DFT results

Calculations on Hg2Sr3 (P4/mbm) with GGA-PBE yield an a of 9.112 Å, a c-axis length of 4.492 Å, a mass density of 5.912 g cm⁻³, a mean nearest-neighbour (NN) spacing of 3.465 Å and a shortest interatomic distance of 3.454 Å. Experimentally, it has a = 8.883, c = 4.553 Å (U3Si2 type). With GGA-PBE, we obtain for Mg4S2SeTe (P3m1) an a of 4.215 Å and a c-axis length of 13.82 Å. Calculations on GaIn2Te3 (Immm) with GGA-PBE yield an a of 4.358 Å, a cell parameter along the b axis of 6.232 Å, a c-axis length of 13.03 Å, a mass density of 6.401 g cm⁻³, a mean nearest-neighbour (NN) spacing of 3.067 Å and a shortest interatomic distance of 3.041 Å. With r²SCAN, we obtain for a substitutional scandium impurity at the titanium site (Sc_Ti) in AlB2-type TiB2 (P6/mmm) (1 in 8) an a of 3.040 Å, a c-axis length of 3.266 Å, an average distance from the impurity site to the 12 nearest atoms of 2.420 Å and a volumetric strain based on volume per atom of 2.014 %. With LDA, we obtain for Hf3MoN4 (Pmn21) an a of 5.693 Å, a cell parameter along the b axis of 5.970 Å and a c-axis length of 5.156 Å. Calculations on a substitutional arsenic impurity at the sulfur site (As_S) in rhombohedral Cr2S3 (1 in 18) with r²SCAN yield an a of 5.974 Å, a c-axis length of 16.71 Å, an average distance from the impurity site to the 4 nearest atoms of 2.516 Å and a volumetric strain based on volume per atom of 0.285 %. With GGA-PBEsol, we obtain for a substitutional gallium impurity at the tin site (Ga_Sn) in SnZnAg2Te4 (I-4) (1 in 4) an a of 6.281 Å, a c-axis length of 12.43 Å, an average distance from the impurity site to the 4 nearest atoms of 2.642 Å and a volumetric strain based on volume per atom of -1.683 %. With GGA-PBE, we obtain for Cd substituting for In in InGaAsSb (R3m) (1 in 7) an a of 4.371 Å, a c-axis length of 21.48 Å, an average distance from the impurity site to the 4 nearest atoms of 2.706 Å and a volumetric strain based on volume per atom of -0.877 %. With GGA-PBEsol, we obtain for SrSe2 (I4/mcm) an a of 6.345 Å and a c-axis length of 7.955 Å. Calculations on ordered Sn0.375Si0.625 (Pm) with r²SCAN yield an a of 7.192 Å, a cell parameter along the b axis of 4.130 Å, a c-axis length of 13.75 Å and an interaxial angle β in the conventional cell of 99.91 deg. Calculations on Al substituting for Pb in Ag5Pb2O6 (P-31m) (25% Al) with GGA-PBE yield an a of 5.877 Å, a c-axis length of 6.439 Å, an average distance from the impurity site to the 6 nearest atoms of 1.993 Å and a volumetric strain based on volume per atom of -6.766 %. Calculations on Ga2AlAs3 (Cm) (under -1% of biaxial strain in the (001) plane) with GGA-PBEsol yield an a of 6.992 Å, a cell parameter along the b axis of 11.91 Å and a c-axis length of 3.973 Å.